Simulation summary

TM predicts that NiAuIn (F-43m, No. 216) has a computed bandgap energy of 0.00 eV.
HISS gives SrCu2GeSi (I4mm) a DOS within ~0.2 eV of EF of 0.264 states/eV per atom.
DFT-r2SCAN predicts that MgTiPd2 (Fm-3m) has a density of 7.566 g/cm³, an average nearest-neighbor distance of 2.729 angstrom, a lattice parameter along the a axis of 6.301 angstrom and an average of the 8 shortest interatomic distances from the Ti site of 2.729 angstrom.
Stillinger-Weber (force field) predicts that CdHg3TeSSe2 (Amm2, No. 38) has a modulus of rigidity (Hill average) of 20.21 GPa, a Hill-averaged Young's modulus of 53.71 GPa, a Poisson's ratio from the Hill-averaged bulk and shear moduli of 0.329, an isotropic aggregate VP of 3.252 km s⁻¹, a S-wave velocity of the polycrystalline material of 1.642 km s⁻¹ and a ΘD (elastic) of 179.3 K.
DFT-r2SCAN gives In2Ga2NSb3 (P3m1, No. 156) a wavenumber of the lowest-lying optical phonon at the Brillouin zone centre (negative if imaginary) of -141.7 cm⁻¹.
DFT-r2SCAN predicts that Ga3NP2 (Imm2, No. 44) has a computed bandgap energy of 0.69 eV.
SevenNet-l3i5 (machine-learned potential) gives Au4SnGe3As4 (P1, No. 1) a mean atomic volume of 23.8 A^3/atom.
HSE06+D3(BJ) predicts that NbS2 (R3m) (on the lattice of NbSe2) has a DOS within ~0.2 eV of EF of 0.815 states/eV per atom and an avg. Fermi velocity vF of 2.473 10⁵ m/s.
DFT-PBEsol gives Cs2HgGeS4 (C2) (on the lattice of Cs2HgSnS4) (remark: without LO-TO splitting) an ω_max(Γ) of 379 cm⁻¹.
DFT-PBEsol gives CdHgZn2S4 (P3m1, No. 156) a ΘD (elastic) of 242.9 K.
PET-OMAD-S+D3(BJ) (machine-learned potential) gives XeF2 (I4/mmm, No. 139) (at p = 2 GPa) a wavenumber of the lowest-lying optical phonon at the Brillouin zone centre (negative if imaginary) of 149.5 cm⁻¹.
PET-OMat-S (machine-learned potential) gives ZrTaPt (P4/nmm, No. 129) a mean atomic volume of 19.2 A^3/atom.
DFT-HSE06 predicts that Sn2Ge3Se2Te3 (R3m) has a me* of 0.22 m_e.
OFR2 predicts that AlZr4InC2 (P-6m2, No. 187) has a computed bandgap energy of 0.00 eV.
DFT-r2SCAN gives Hf2Mo2CN2 (Imm2, No. 44) (at the lattice parameters of Hf2Nb2CN2) a wavenumber of the lowest-lying optical phonon at the Brillouin zone centre (negative if imaginary) of 19.70 cm⁻¹.
PBE0 gives Cu3PSSe3 (Cm, No. 8) a computed direct band gap of 2.187 eV.
DFT (LDA) gives SrCaMgPAs (Cmc21, No. 36) a me* of 0.31 m_e.
mBEEF predicts that Cs2Sr2PBi (P4mm, No. 99) (under biaxial strain of +3% in the (100) plane) has a computed bandgap energy of 1.26 eV.
rMS-RPBEl predicts that Ti4MoCu3 (P4mm, No. 99) has a formation energy from the elements of 0.01 eV/atom.
DFT-r2SCAN predicts that ScCu2GaO4 (P-3m1) has a mean atomic volume of 11.9 A^3/atom.
GW (G0W0 from r²SCAN) gives NiZrO3 (R-3, No. 148) a computed bandgap energy of 4.31 eV.
optB86b-vdW gives AgCuAl2 (R3m) a DOS within ~0.2 eV of EF of 0.369 states/eV per atom.
DFT-PBEsol gives MgCdSeS (Cc) a static dielectric constant κ of 8.4.
DFT-PBEsol gives ZrTa2 (Fd-3m, No. 227) a mean atomic volume of 19.6 A^3/atom.